DFT results

Task: estimate the PBEsol result for ZnGaF5 (Immm) (uniaxially strained by -3% along [100]).
Answer: CBM effective mass 0.42 mₑ